Compound  Symmetry  System  Functional  Remark  Result
reaction RuCl4* + H* → RuCl3* + HCl* on Ru/Si-terminated CsCl-type RuSi(110) precovered with 12.3 H per nm²  -  0.97 nm² cell  harmonic transition-state theory on optB88-vdW//rev-vdW-DF2  the same calculation in rev-vdW-DF2 missed its lab check on clean surfaces' barriers; the surface itself rearranges; the layer rearranges into a higher form than its reference, and a lower one may exist; may be too fast, as any rise to the separated fragments isn't counted  log10 of the forward rate constant in s⁻¹ at 200 °C, per site at unit coverages 6.1; log10 of the forward rate constant in s⁻¹ at 300 °C, per site at unit coverages 7.5; log10 of the forward rate constant in s⁻¹ at 400 °C, per site at unit coverages 8.4
PZT 50/50  R3m  Mn-on-Zr substitution  DD-RSH-CAM  -  nearest-neighbour distance d$_{NN}$ of Mn (neighbour: O), charge -2 2.07 angstrom; Δr(Mn) from the lattice site, q = -2 0.15 angstrom; nearest-neighbour distance d$_{NN}$ of Mn (neighbour: O), charge -3 2.07 angstrom; Δr(Mn) from the lattice site, q = -3 0.14 angstrom
amorphous indium-gallium oxide (1:5 In:Ga)  -  Ga atom (with a share of the trapped electrons; neighbours O at 1.93, 1.98, 2.03 and 2.31 Å; nearest metal In at 2.86 Å; 1.43 Å from the defect) at an O vacancy (charge 0; the missing O was bonded to 1 In and 2 Ga; nearest metals Ga at 1.4 Å, In at 1.7 Å, Ga at 2.6 Å, Ga at 3.5 Å and Ga at 3.5 Å)  HSE06 ΔSCF on r2SCAN geometries  not checked against measurements; a learned potential made the glass; includes a lasting rearrangement of the glass  ΔBE(Ga 2p) relative to the Ga mean in the defect-free film -0.56 eV
titanium disilicide  Cmcm  interstitial Be (Be$_{\mathrm{i}}$) diffusion, axes a < c < b  r2SCAN  not checked against measurements  migration energy along [001] 2.36 eV; in-plane migration barrier, (010) plane 2.44 eV; migration energy for three-dimensional diffusion 2.85 eV; transition-state solution energy of Be, highest saddle, vs. elemental bulk Be 4.03 eV
zinc-blende SiGe  -  Co interstitial, an ordered alloy, charge 0, spin 3/2, about Td symmetry, nucleus: Ge with 4 Si at 2.40 to 2.43 Å and 1 Co at 2.80 Å, 2.8 Å from the atom with the most spin, mean of 6 alike  HSE06  the isotropic part lacks core polarization  ⁷³Ge principal hyperfine coupling constant of smallest magnitude -6.35 MHz; intermediate-magnitude principal value of the ⁷³Ge hyperfine tensor -6.61 MHz; largest-magnitude principal value of the ⁷³Ge hyperfine tensor -6.71 MHz
pristine α-Al$_{2}$O$_{3}$(0001)  -  surface Al atom (bonded to 3 O, and to N of the adsorbate; 0.5 Å above the adsorbate-free surface's top heavy atom) beside the adsorbed product of the step SiH3* → SiH2* + H* (earlier: SiH3(NiPr2) dissociates at its bond to NiPr2), coverage 0.73 per nm²  HSE06 ΔSCF on r2SCAN+rVV10 geometries  its lab check passed, but had no case like this; its calibration, in a metal, may not carry over; the product may have lower forms  Al 2p3/2 core ionization energy (relative to the vacuum level of the surface with no adsorbate, calibrated using one experimental peak) 78.29 eV
monoclinic ZrO2  P21/c  Hf on Zr's site next to Ti on Zr's site, charge -2, spin 1, about C1 symmetry, nucleus: Hf with 7 O at 2.08 to 2.27 Å, part of the defect, 3.4 Å from the atom with the most spin  PBEsol on HSE06 geometries  hardly checked against measurements for such a metal; the isotropic part lacks core polarization  isotropic hyperfine coupling constant of ¹⁷⁷Hf 5.03 MHz; ¹⁷⁷Hf anisotropic hyperfine parameter b (A∥ = a + 2b) -0.15 MHz
Ru(Me-amd)2(CO)2 adsorbed on Ru(0001) precovered with 13.2 Al per nm²  -  1.59 nm² cell, Me-amd: N,N'-dimethylacetamidinate  optB88-vdW//rev-vdW-DF2  the same calculation in rev-vdW-DF2 missed its lab check on clean surfaces; the search may have missed a lower arrangement of the layer; the clean surface was searched harder than the layer; it binds differently on the clean surface  change in adsorbate binding energy from the clean surface (positive = weakened, negative = strengthened) 2.59 eV
amorphous indium-zinc oxide (1:3 In:Zn)  -  Zn atom (bonded to 4 O; to 5 O without the defect; 3.82 Å from the defect) at an O vacancy (charge 0; the missing O was bonded to 4 Zn; nearest metals Zn at 1.2 Å, Zn at 1.5 Å, Zn at 2.6 Å, Zn at 3.0 Å and Zn at 3.0 Å)  r2SCAN  such values missed their lab check; a learned potential made the glass; it may ionize in a larger cell; includes a lasting rearrangement of the glass  C_Q(⁶⁷Zn) -22.7 MHz; quadrupolar asymmetry parameter η$_{Q}$ 0.22
the reaction 2 Zn(C2H5)2(g) + WO2Cl2(g) → W(s) + 2 Zn(C2H5)Cl(g) + C2H4(g) + 2 CO(g) + 3 H2(g)  -  -  ωB97M-V with measured sublimation enthalpies  this method missed its lab check  change in enthalpy on reaction, ΔH, at 298 K 1.50 eV
wurtzite-type AlN with magnesium substituted on 16.7% and silicon on 16.7% of the cation sites  -  (0001) film at +1% biaxial strain, one quasi-random Al32Mg8Si8N48 cell, uniform polarization reversal through the layered hexagonal structure  r2SCAN+rVV10  not checked against measurements  polarization switching barrier 364.6 meV per formula unit; energy difference between the reversed and initial states at fixed dopant positions 1.1 meV per formula unit; P$_{s}$ along c (ΔP/2) 129.7 μC cm⁻²
Al$_{4}$Sb$_{3}$As  P$\bar{4}$3m  Ag-on-Al substitution, an ordered alloy  r2SCAN+rVV10  this charge state isn't settled  nearest-neighbour distance d$_{NN}$ of Ag (neighbour: As), charge 0 2.53 angstrom; Δr(Ag) from the lattice site, q = 0 0.16 angstrom
GeH$_{4}$ adsorbate on the clean (110) face of rutile-structured TiO$_{2}$  -  coverage 0.87 per nm², reacted: split into GeH3 (on O) and H (on O), 1 Ge-H bond opened  HSE06-D3//r2SCAN+rVV10  not checked against measurements; electrons probably enter the slab's conduction band, so it's sensitive to the cell and method; depends on the slab's thickness; other products may be lower  reactive adsorption energy from the gas (negative if exothermic) -0.43 eV
polar orthorhombic (Pca21) ZrO$_{2}$ with Ti on 12.5% of the cation sites  -  clamped to the polar phase's (111) plane at -2% biaxial strain, in its own lowest orientation, one quasi-random Zr28Ti4O64 cell  LDA  not checked against measurements  energy above the polar Pca2_1 film -0.5 meV per formula unit
amorphous gallium-zinc oxide (2:1 Ga:Zn)  -  O atom (bonded to 3 Ga; 2.53 Å from the defect) at interstitial H (charge -1; as a hydroxyl; nearest metals Ga at 2.4 Å, Ga at 2.4 Å, Ga at 2.6 Å, Ga at 2.9 Å and Ga at 3.0 Å)  HSE06 on r2SCAN geometries  such values missed their lab check; a learned potential made the glass; metals trap two of the electrons; includes a lasting rearrangement of the glass  electric quadrupole coupling constant C_Q of the O-17 nucleus 5.85 MHz
amorphous indium-zinc oxide (5:1 In:Zn)  -  O atom (neighbours Zn at 2.09 Å (which has 4 O), In at 2.11 Å (5 O), In at 2.16 Å (5 O), In at 2.21 Å (6 O)), defect-free, quenched sample 6  HSE06 ΔSCF on r2SCAN geometries  not checked against measurements; a learned potential made the glass  ΔBE(O 1s) relative to the O mean in the defect-free film 0.58 eV